DFT results

We ran r²SCAN+rVV10 on KPu3Br8 (Pm-3m) and found that its nearest neighbours (Pu–Br) is 3.12 Å and its nearest neighbours (K–Br) is 3.22 Å.
When a N dopant on an O site in HfMg2O4 (#12) (Wyckoff 4i, x = 0.45, y = 0, z = 0.21, growth conditions giving the defect its lowest formation energy) is calculated with r²SCAN with HSE06 band edges, the formation energy with Fermi level in mid gap is 1.69 eV.
We ran r²SCAN with HSE06 band edges on a Sm dopant on a Sb site in BaSb2B2O7 (#155) (under the most favorable growth conditions for the defect) and found that its formation energy with Fermi level at valence band top (charge +2) is 2.53 eV, its formation energy with Fermi level at valence band top (charge +1) is 2.00 eV and its formation energy with Fermi level at valence band top (charge 0) is 2.57 eV.
When Ni20Y6P13(10-10) (#174) (a half-occupied layer of Y termination above Ni and, on the other side, a half-occupied layer of Y termination above P) is calculated with r²SCAN, the mean surface energy is 1.64 J/m² and the mean tensile surface stress averaged over directions is 1.2 N/m.
We ran r²SCAN on BiZnTi6(111) (#200) (a half-occupied layer of Zn termination above 3 Ti) and found that its surface energy is 1.59 J/m².
We ran DD-RSH-CAM on interstitial H in AlGeO3 (#162) and found that its transition level above valence band (+1/-1) is 4.91 eV and its transition level below conduction band (+1/-1) is 1.95 eV.
We ran HSE06 on Mg2BaSi2O7(110) (#15) (a half-occupied layer of O termination above O, from the bulk band edges) and found that its electron affinity is 1.52 eV.
We ran r²SCAN+rVV10 on VFe2Se3 (#11) and found that its layer thickness between outermost nuclei is 3.34 Å, its layer strain when freed is 0.0 %, its layer spacing in the crystal is 6.20 Å and its shortest contact between layers is 3.63 Å.